We ran r2SCAN+rVV10 on rhombohedral Li$_2$RbAsI$_6$ [R$\bar{3}$] and found that its mean Bader charge (Rb) is 0.84 e, its mean Bader charge (Li) is 0.91 e, its mean Bader charge (As) is 0.69 e and its mean Bader charge (I) is -0.56 e.
We ran r²SCAN on tetragonal Ag$_8$Se [I4/mmm] and found that its mean Bader charge (Ag) is 0.07 e and its mean Bader charge (Se) is -0.57 e.
When orthorhombic Al$_2$MgBa$_6$ [Immm] is calculated with r²SCAN, the mean Bader charge (Ba) is 0.83 e, the mean Bader charge (Mg) is -1.55 e and the mean Bader charge (Al) is -1.51 e.
We ran r²SCAN on orthorhombic Ag$_4$LaCa [Imm2] and found that its mean Bader charge (Ca) is 1.40 e, its mean Bader charge (La) is 1.47 e and its mean Bader charge (Ag) is -0.72 e.
When AlSb [F-43m] is calculated with r2SCAN+rVV10, the mean Bader charge (Al) is 1.81 e and the mean Bader charge (Sb) is -1.81 e.
We ran r²SCAN on AgTiO3 [P-1] and found that its mean Bader charge (Ag) is 0.98 e, its mean Bader charge (Ti) is 2.32 e and its mean Bader charge (O) is -1.10 e.
We ran r2SCAN+rVV10 on HgSe [Pmmn] and found that its mean Bader charge (Hg) is 0.39 e and its mean Bader charge (Se) is -0.39 e.
When CaGe(PO4)2 [C2/c] is calculated with r²SCAN, the mean Bader charge (Ca) is 1.70 e, the mean Bader charge (Ge) is 2.69 e, the mean Bader charge (P) is 3.89 e and the mean Bader charge (O) is -1.52 e.
We ran r2SCAN+U on rhombohedral CaMn$_3$C$_4$O$_{12}$ [R32] and found that its mean Bader charge (Ca) is 1.68 e, its mean Bader charge (Mn) is 1.62 e, its mean Bader charge (C) is 2.38 e and its mean Bader charge (O) is -1.34 e.
We ran r²SCAN on LaTiNbO6 [C2] and found that its mean Bader charge (La) is 2.29 e, its mean Bader charge (Ti) is 2.33 e, its mean Bader charge (Nb) is 2.84 e and its mean Bader charge (O) is -1.24 e.
We ran r²SCAN on Ta3Ni4 [I4/mmm] and found that its mean Bader charge (Ta) is 0.89 e and its mean Bader charge (Ni) is -0.67 e.
We ran r2SCAN+rVV10 on triclinic USe2O7 [P-1] and found that its mean Bader charge (U) is 3.09 e, its mean Bader charge (Se) is 2.13 e and its mean Bader charge (O) is -1.05 e.
When monoclinic AuNa$_5$O$_3$ [C2/m] is calculated with r²SCAN, the mean Bader charge (Na) is 0.84 e, the mean Bader charge (Au) is 0.06 e and the mean Bader charge (O) is -1.41 e.
We ran r²SCAN on monoclinic IrRhGe$_2$ [P2$_1$/m] and found that its mean Bader charge (Rh) is -0.37 e, its mean Bader charge (Ir) is -0.67 e and its mean Bader charge (Ge) is 0.52 e.
When orthorhombic RbN$_2$H$_6$Cl [Ibam] is calculated with r2SCAN+rVV10, the mean Bader charge (Rb) is 0.87 e, the mean Bader charge (N) is -1.18 e, the mean Bader charge (H) is 0.38 e and the mean Bader charge (Cl) is -0.80 e.
When monoclinic TiSc$_2$Na$_3$Te$_6$ [C2/m] is calculated with r2SCAN+rVV10, the mean Bader charge (Na) is 0.85 e, the mean Bader charge (Sc) is 1.71 e, the mean Bader charge (Ti) is 1.49 e and the mean Bader charge (Te) is -1.24 e.